First-principles data

Q: What does AM05 give for NiCo2Ga3 [P4/mmm] (remark: doubtful: it includes the strain energy of another functional's geometry)?
A: The energy of formation is -0.35 eV/atom.

Task: estimate the SevenNet-0 (machine-learned potential) result for LiTa3O8 [Cm].
Answer: energy of formation -2.78 eV/atom

Q: What does AM05 give for KB3S5 [P1]?
A: The energy of formation is -0.74 eV/atom.

Task: estimate the SCAN result for MoIr [P4/mmm].
Answer: energy of formation -0.40 eV/atom

Task: estimate the SevenNet-l3i5 (machine-learned potential) result for ZnB2O4 [C2/c].
Answer: energy of formation -2.10 eV/atom

Q: What does revTPSS give for LiZrRhSn [F-43m] (remark: doubtful: it includes the strain energy of another functional's geometry)?
A: The energy of formation is -0.82 eV/atom.

Task: estimate the GGA-PBEsol result for Cs2LaBiTe4 [P2/m].
Answer: energy of formation -1.03 eV/atom

Q: What does GGA-PBEsol give for Hf4SiC2As [P-6m2]?
A: The energy of formation is -0.94 eV/atom.

Q: What does r²SCAN+SOC give for MgLaCu [P4/nmm]?
A: The energy of formation is -0.11 eV/atom.

Q: What does r²SCAN give for TaNbC2 [R3m]?
A: The energy of formation is -0.67 eV/atom.

Task: estimate the PET-OMAD-S (machine-learned potential) result for Heusler ScPd2Sn [Fm-3m].
Answer: energy of formation -0.92 eV/atom

Task: estimate the r²SCAN result for Ni4Mg3In5 [P-43m].
Answer: energy of formation -0.12 eV/atom